Calculated properties

the (001) TaPd3 surface (Pmmn, orthorhombic) (d_slab = 9.7 Å) was studied in HSE, where its electron work function equals 4.8 eV.
Within r2SCAN+SOC, the (001) surface of Mg3MoN3 (Cmcm) (11.1 Å film) (remark: doubtful: it includes the strain energy of another functional's geometry) is found to have an E_surf of 1.0 J/m².
Hf2NbCN2 (I4mm, tetragonal) was studied in SCAN, where its D(E) averaged from about 0.4 eV below to about 0.4 eV above EF equals 0.306 states/eV per atom.
the (100) La3Ir surface (Pnma, orthorhombic) (d_slab = 7.3 Å) was studied in GGA-PBEsol, where its D(E) averaged from about 0.2 eV below to about 0.2 eV above EF equals 1.208 states/eV per atom.
the (001) Ir2NiO6 surface (P42/mnm, tetragonal) (d_slab = 18.5 Å) was studied in r²SCAN (remark: doubtful), where its electron work function equals 5.7 eV.
Within DFT-LDA, the (10-10) Fe3Al2Ge surface (P63/mmc, hexagonal) (d_slab = 4.2 Å) is found to have a D(E) averaged from about 0.2 eV below to about 0.2 eV above EF of 1.031 states/eV per atom, a spin polarization near the Fermi level of -72.17 % and a maximum spin magnetic moment on a single atom of 2.695 Bohr magnetons.
the (10-10) LaPt2PdSi2 surface (P-3m1, trigonal) (d_slab = 10.9 Å) was studied in GGA-PBEsol, where its electron work function equals 4.6 eV.
Within HISS, a neutral H interstitial in MgCu2O4 (I41/amd) (28-atom cell) (remark: doubtful) is found to have a computed largest energy gap near the Fermi level of 1.427 eV.
The point defect W_Sc in ScCuGa2 (P4/mmm, tetragonal) (substitution level 1/8) was studied in HSE, where its D(E) averaged from about 0.4 eV below to about 0.4 eV above EF equals 0.347 states/eV per atom.
the (101) CoNi5 surface (P4/mmm, tetragonal) (d_slab = 4.8 Å) was studied in r²SCAN, where its E_surf equals 2.5 J/m².
The point defect N_C in Mn4AlC2As (P-6m2, hexagonal) (substitution level 1/8) was studied in GGA-PBEsol, where its a equals 2.903 Å, its length of lattice vector c equals 11.72 Å, its mean dopant-site bond length (CN = 6) equals 1.943 Å and its change in cell volume per atom equals -0.193 %.
Within HSE, the neutral point defect v_S (next to 1 Mg and 3 Zn) in ordered Mg0.125Cd0.125Zn0.75S (P-42m, tetragonal) (32-atom simulation cell) is found to have a computed largest energy gap near the Fermi level of 2.724 eV and a computed electronic gap between occupied and empty levels of 2.724 eV.
Within r²SCAN, the (0001) Ba3IrC3N3 surface (P63/m, hexagonal) (d_slab = 11.4 Å) is found to have an ionization potential (IP) of 1.8 eV.
Within HISS, the (010) surface of Sc6NiZn5 (Cmmm) (20.8 Å film) is found to have an electron work function of 3.9 eV.
The neutral point defect N_i in Hf5NiSb3 (P63/mcm, hexagonal) (36-atom simulation cell) was studied in HSE, where its D(E) averaged from about 0.4 eV below to about 0.4 eV above EF equals 0.433 states/eV per atom.
Within HSEsol, Ta4V5WC5 (P3m1, trigonal) is found to have a D(E) averaged from about 0.4 eV below to about 0.4 eV above EF of 0.292 states/eV per atom.
ordered Ta1.5Nb0.5Mo (P4/mmm, tetragonal) was studied in HSE, where its computed band gap Eg equals 0.0 eV.
Be15FeCu16 (Fm-3m) was studied in r²SCAN, where its D(E) averaged from about 0.4 eV below to about 0.4 eV above EF equals 0.289 states/eV per atom, its spin polarization near the Fermi level equals -13.56 % and its maximum spin magnetic moment on a single atom equals 2.751 Bohr magnetons.
Within B3LYP, ordered Si0.5Ge0.1875Sn0.3125 (P1, triclinic) is found to have a computed largest energy gap near the Fermi level of 0.864 eV and a computed electronic gap between occupied and empty levels of 0.864 eV.
The neutral point defect v_As (next to 3 Ni) in Ba2NiAuAs2 (P-6m2, hexagonal) (24-atom simulation cell) was studied in r²SCAN, where its mean radial shift ⟨Δr⟩ of the defect's first neighbours (negative if inward) equals 0.637 Å and its maximum change in position of a host atom equals 0.637 Å.
The point defect Pb_Sn (site 1 of 3) in Zn3Al2Sn3N8 (Pm, monoclinic) (substitution level 1/6) was studied in r²SCAN, where its ΔE_sub equals 1.8 eV.
Sc2ZrCo3 (P4/mmm, tetragonal) was studied in r2SCAN+rVV10, where its D(E) averaged from about 0.2 eV below to about 0.2 eV above EF equals 0.376 states/eV per atom, its spin polarization near the Fermi level equals 44.51 % and its maximum spin magnetic moment on a single atom equals 1.221 Bohr magnetons.
the (10-10) ZrAu2Al surface (P63/mmc, hexagonal) (d_slab = 3.8 Å) was studied in r²SCAN, where its mean nearest-neighbour (NN) spacing equals 2.697 Å, its film thickness measured between the outermost atomic centers equals 3.108 Å and its minimum atomic pair distance r_min equals 2.668 Å.
the (100) NbRh2Zn surface (I4/mmm, tetragonal) (d_slab = 8.1 Å) was studied in GGA-PBEsol, where its D(E) averaged from about 0.2 eV below to about 0.2 eV above EF equals 0.846 states/eV per atom.